Formula; Symmetry; Theory; Energy of formation [eV/atom]; experimental value
HgBrF; P4/nmm; r²SCAN+rVV10; -1.05; -
KMo₂Br₅F₂; C2; r2SCAN; -1.44; -
Ta6Zn17; P-3m1; r2SCAN; -0.05; -
CuFe₂O₄; C2/c; r2SCAN; -1.40; CuFe2O4 (phase not stated): formation enthalpy -230.69 kcal/mol (single crystal, 298 K)